First-principles data

Compound  Space group  Method  Result
Nb8O56P15  P1  r²SCAN  elastic constant (C45) 4.2 GPa; elastic constant (C46) 3.0 GPa; elastic constant (C56) -12.1 GPa
NiCo2RhO6  R3  r2SCAN+U  site moments (Ni) 1.52 μB; site moments (Rh) -0.59 μB
RhPdSi2  Pmc21  r²SCAN  mean Bader charge (Rh) -0.85 e; mean Bader charge (Pd) -0.63 e; mean Bader charge (Si) 0.74 e
La4SI5  C2/m  r2SCAN+rVV10  volume 36.0 Å³ per atom
SnFeMnTi  F-43m  r²SCAN  interband ε2 (0.5 eV) 46; interband ε2 (0.75 eV) 35; interband ε2 (1 eV) 20; interband ε2 (1.25 eV) 17; interband ε2 (1.5 eV) 18; interband ε2 (2 eV) 24
W4O24P5  Cc  HSE06  sizes of the largest moments within atomic spheres (W) 0.33 μB
In5Pb3  P4/mmm  r²SCAN  theoretical band gap 0.00 eV
Zn2Sr  Imma  r²SCAN  elastic constant (C44) 18.0 GPa; elastic constant (C55) 21.7 GPa; elastic constant (C66) 7.1 GPa